Simulation summary

Cr4IrRh3 in I4/mmm by PET-OMat-S (machine-learned potential) (remark: doubtful: the cell and its end members may not have kept one structure) -> formation energy referenced to the P4/mmm phases of CrRh and CrIr -1.788 meV atom⁻¹